Computed values

With vdW-DF-C09, we obtain for AlBN2 (P21/m) (remark: doubtful: it includes the strain energy of another functional's geometry) an energy of formation of -0.11 eV per atom.
With HSE06 hybrid DFT, we obtain for MgVO3 (Cmcm) (remark: doubtful: it includes the strain energy of another functional's geometry) an energy of formation of -2.82 eV per atom.
With r2SCAN+D3(BJ), we obtain for TaSn2S2Se4 (Cm) an energy of formation of -0.65 eV per atom.
Calculations on FeAu (R-3m) with DFT-LDA (remark: doubtful: it includes the strain energy of another functional's geometry) yield an energy of formation of 0.33 eV per atom.